First-principles data

Within PBEsol, tetragonal Al2 Cu1 Ni1 [P4/mmm] (remark: without LO-TO splitting) is found to have an ω_max(Γ) of 351 cm^-1.